Relaxed structures from a DFT study of a free-standing 0.79 nm diameter [110] nanowire of Al3Zr (I4/mmm); D023 structure, 16 atoms per repeat

They can include metastable forms, forms that only their symmetry keeps from distorting, and reference structures, such as a clean host or a free molecule. Many lattices were held, and may come from another functional.

A wire (12 Al and 4 Zr atoms), relaxed in PBEsol:
16
Lattice="5.654 0 0 0 18.5 0 0 -9.25 16.0215" pbc="T F F"
Zr 0 3.482 5.489
Zr 2.827 5.768 5.489
Al 2.827 2.938 5.606
Al 0 6.312 5.606
Al 1.351 1.82 7.502
Al 4.303 1.82 7.502
Al 1.414 4.625 7.529
Al 4.241 4.625 7.529
Al 1.476 7.43 7.502
Al 4.178 7.43 7.502
Al 2.827 2.994 9.505
Zr 0 3.304 9.472
Zr 2.827 5.946 9.472
Al 0 6.256 9.505
Al 1.414 4.625 11.481
Al 4.241 4.625 11.481

A wire (12 Al and 4 Zr atoms, spin-polarized), relaxed in r2SCAN:
16
Lattice="5.654 0 0 0 18.5 0 0 -9.25 16.0215" pbc="T F F"
Zr 0 3.474 5.47
Zr 2.827 5.776 5.47
Al 2.827 2.933 5.613
Al 0 6.317 5.613
Al 1.358 1.814 7.501
Al 4.296 1.814 7.501
Al 1.414 4.625 7.526
Al 4.241 4.625 7.526
Al 1.469 7.436 7.501
Al 4.185 7.436 7.501
Al 2.827 2.993 9.504
Zr 0 3.299 9.482
Zr 2.827 5.951 9.483
Al 0 6.257 9.504
Al 1.414 4.625 11.489
Al 4.241 4.625 11.489
